First-principles data

The recoil ejection of F from the surface of initially bare amorphous HfO2, then modified (added HF: 0.8 per nm²) (kick along the outward normal to the F atom, which has 1 F-Hf bond to the surface and lies 0.21 Å below the highest atom, 1.19 nm² cell at 0 K, one trajectory after a recoil of 7.94 eV) was studied in r²SCAN molecular dynamics (remark: the fragment may still share charge with the slab where its flight was stopped; a learned potential made the glass), where its maximum restoring force on the F atom equals 3.58 eV/Å, its upward shift of the fluorine atom where the force is largest equals 0.54 Å, its ejection angle from the surface normal as the F clears the surface equals 7 degrees, its lateral kinetic energy of the F atom as it clears the surface equals 0.04 eV, its kinetic energy of the substrate when F clears the surface equals 0.20 eV and its maximum slab-atom displacement d_max as the F clears the surface equals 0.24 Å. The recoil ejection of F from the surface of pristine Al(100) after an uptake of 9.4 F atoms nm⁻² (single recoil event of 8.417 eV, outermost F knocked outward at 0° to the surface normal, 1 F-Al bond to the substrate, 1.27 nm² supercell at 0 K) was studied in r²SCAN molecular dynamics, where its maximum restoring force on the F atom equals 4.47 eV/Å, its upward shift of the fluorine atom where the force is largest equals 0.62 Å, its ejection angle from the surface normal as the F clears the surface equals 20 degrees, its lateral kinetic energy of the F atom as it clears the surface equals 0.14 eV, its kinetic energy of the substrate when F clears the surface equals 0.67 eV and its maximum slab-atom displacement d_max as the F clears the surface equals 0.52 Å. Within r²SCAN molecular dynamics, the recoil ejection of F from the surface of initially bare diamond(100), with symmetric dimers (2×1), then modified (added F: 4.0 per nm²) (single recoil event of 5.59 eV, outermost F knocked outward at 0° to the surface normal, 1 F-C bond to the substrate, 1.01 nm² supercell at 0 K) is found to have a maximum restoring force on the F atom of 4.41 eV/Å, an upward shift of the fluorine atom where the force is largest of 0.44 Å, an ejection angle from the surface normal as the F clears the surface of 17 degrees, a lateral kinetic energy of the F atom as it clears the surface of 0.06 eV, a kinetic energy of the substrate when F clears the surface of 0.35 eV and a maximum slab-atom displacement d_max as the F clears the surface of 0.13 Å. The recoil ejection of F from the surface of pristine W(110) after an uptake of 14.2 F atoms nm⁻² (single recoil event of 5.66 eV, outermost F knocked outward at 0° to the surface normal, 2 F-W bonds to the substrate, 0.85 nm² supercell at 0 K) was studied in r²SCAN molecular dynamics, where its maximum restoring force on the F atom equals 3.32 eV/Å, its upward shift of the fluorine atom where the force is largest equals 0.54 Å, its ejection angle from the surface normal as the F clears the surface equals 4 degrees, its lateral kinetic energy of the F atom as it clears the surface equals 0.00 eV, its kinetic energy of the substrate when F clears the surface equals 0.15 eV and its maximum slab-atom displacement d_max as the F clears the surface equals 0.13 Å.